Calculated properties

## InGeTe (space group R-3m)
Boltzmann equation in r2SCAN+rVV10 results
mean relative phonon linewidth at 300 K (r2SCAN): 0.6 %

## Ag2SiS3 (space group Cmc2_1), temperature: 300
Boltzmann equation in r2SCAN results
mean relative phonon linewidth at 300 K (r2SCAN): 15.5 %

## Ag2CdGeTe4 (space group I-42m), temperature: 300
Boltzmann equation in r2SCAN results
mean relative phonon linewidth at 300 K (r2SCAN): 5.1 %
relative coherence contribution to the lattice thermal conductivity at 300 K (BTE, r2SCAN): 8.39 %

## Li3LuBr6 (space group C2)
Boltzmann equation in r2SCAN results
mean relative phonon linewidth at 300 K (r2SCAN): 29.7 %

## ordered Hg0.8Cd0.2Se (space group I-4m2)
Boltzmann equation in r2SCAN results
mean relative phonon linewidth at 300 K (r2SCAN): 9.7 %

## sodium tetrahydrogallate (space group Cmcm)
Boltzmann equation in r2SCAN results
mean relative phonon linewidth at 300 K (r2SCAN): 23.5 %

## Ag2CdGeTe2Se2 (space group C2), temperature: 300
Boltzmann equation in r2SCAN results
mean relative phonon linewidth at 300 K (r2SCAN): 8.3 %

## Cd2Ga2O5 (space group R3m)
Boltzmann equation in r2SCAN results
mean relative phonon linewidth at 300 K (r2SCAN): 10.0 %

## monoclinic dirubidium molybdate
Boltzmann equation in r2SCAN results
mean relative phonon linewidth at 300 K (r2SCAN): 12.9 %

## Sn2MoO6 (space group P2_1/c), temperature: 300
Boltzmann equation in r2SCAN results
mean relative phonon linewidth at 300 K (r2SCAN): 1.0 %
relative coherence contribution to the lattice thermal conductivity at 300 K (BTE, r2SCAN): 2.32 %